Calculated properties

formula & case & theory & remark & result \\
\hline
Si0.5Ge0.5(100)-(2×1), with one H on each dimer atom & etch step (*Ge)(*Si)Ge(OH)2 + H2O(g) → (*Ge)Ge(OH)3 + *SiH (H2O breaking the Ge-Si back bond; once the site has reacted with 1 H2O), at the Ge that starts bonded to O at 1.79, O at 1.80, Si at 2.40 and Ge at 2.44 Å, whose 2.40 Å bond breaks, 1.22 nm² cell & transition-state theory on HSE06-D3(BJ)//r2SCAN+rVV10 with a ωB97M-V cluster correction & r2SCAN+rVV10 missed its lab check on barriers; one random arrangement of the alloy & log10 of the reaction rate per free site in s⁻¹ from the gas phase at 1 Torr and 25 °C -21.0; log10 of the reaction rate per free site in s⁻¹ from the gas phase at 1 Torr and 250 °C -11.2; log10 of the reaction rate per free site in s⁻¹ from the gas phase at 1 Torr and 600 °C -5.8; log base 10 of the per-second reaction rate constant of the adsorbed species at 25 °C -17.1; log base 10 of the per-second reaction rate constant of the adsorbed species at 250 °C -4.6; log base 10 of the per-second reaction rate constant of the adsorbed species at 600 °C 2.1 \\
amorphous SiOₓ with x = 1.5 (modelled as Si44O66) & one NH3 molecule, at one cell's bottleneck, in a ring of 9 Si and 6 O atoms, centred 1.85 Å from the nearest atom of the undisturbed glass, closest contact H to O 1.90 Å & r2SCAN+rVV10 & the glass is a bond-switching model; for the intact gas, which may also react with the glass & jump distance 2.8 angstrom; greatest start-to-end displacement of an atom of the glass matrix in the activated hop 0.9 angstrom; ΔE‡ for that one hop from the shallower to the deeper site (coarser settings) 0.30 eV; ΔE‡ for that one hop from the deeper to the shallower site (coarser settings) 0.94 eV \\